## amorphous In-Ga-Zn oxide (In:Ga:Zn = 10:1:1), O atom (bonded to 2 In and 1 Ga; to 3 In and 1 Ga without the defect; 3.79 Å from the defect) at interstitial H (charge +1; as a hydroxyl; nearest metals In at 2.5 Å, In at 2.6 Å, In at 2.8 Å, In at 2.9 Å and In at 2.9 Å)
r2SCAN results
remark: not checked against measurements; a learned potential made the glass; the structure isn't a minimum in HSE06; includes a lasting rearrangement of the glass; without the cell's charged background, about 0.2 eV higher per unit of positive charge; with the core hole its sign may differ
initial-state contribution to the O 1s binding energy shift from the average over O atoms in the defect-free film: 0.38 eV
initial-state ΔBE(O 1s) vs. the same atom without the defect: 0.07 eV

## Mg4Ir7As6 (space group Im-3m), r2SCAN-relaxed structure
HSE06 results
ρ₀λ product (constant mean free path approximation): 29.0 ×10⁻¹⁶ Ω m²